Simulation summary

Task: estimate the r²SCAN result for a Ta-for-Sn substitution in chalcopyrite zinc tin diarsenide (I-42d, tetragonal) (substituted fraction x = 1/8).
Answer: total spin magnetic moment of the cell 1 Bohr magnetons and maximum site-projected spin moment 0.560 Bohr magnetons

Task: estimate the r2SCANh result for Bi substituting for Te (site 2 of 3) in Zn3SeTe2 (Pmm2) (1 in 8) (remark: doubtful).
Answer: total spin magnetic moment of the cell 0.500 Bohr magnetons and maximum site-projected spin moment 0.135 Bohr magnetons

Task: estimate the TASK result for a Zn-for-Nb substitution in ilmenite-type lithium metaniobate (R-3, rhombohedral) (Zn doping level: 12.5%).
Answer: total spin magnetic moment of the cell 2.998 Bohr magnetons and maximum site-projected spin moment 0.577 Bohr magnetons

Task: estimate the GGA-PBEsol result for a neutral P self-interstitial in P2 Pd1 Rb2 (Cmcm, orthorhombic) (supercell of 30 atoms).
Answer: total spin magnetic moment of the cell 1 Bohr magnetons and maximum site-projected spin moment 0.193 Bohr magnetons